Simulation summary

With LAK on r²SCAN geometries, we obtain for an O atom (bonded to 1 In, 1 Ga and 2 Zn; 2.92 Å from the defect) at interstitial H (charge -1; as H on metal; nearest metals Zn at 1.6 Å, Zn at 2.0 Å, Zn at 2.6 Å, Ga at 3.1 Å and Ga at 3.2 Å) in reduced-density amorphous InGaZnO4 (ρ = 5.53 g cm⁻³) (remark: such values missed their lab check; a learned potential made the glass; usually not the lowest form at this charge) a ¹⁷O quadrupole coupling constant (C_Q) of 3.65 MHz.
With HSE06 on r²SCAN geometries, we obtain for an O atom (bonded to 1 In and 3 Zn; 2.91 Å from the defect) at interstitial H (charge -1; as H on metal; nearest metals Zn at 1.7 Å, Zn at 1.8 Å, Zn at 2.5 Å, Zn at 2.6 Å and Zn at 3.0 Å) in amorphous In-Zn oxide (In:Zn = 1:3) (remark: such values missed their lab check; a learned potential made the glass; usually not the lowest form at this charge; includes a lasting rearrangement of the glass) a ¹⁷O quadrupole coupling constant (C_Q) of 3.19 MHz.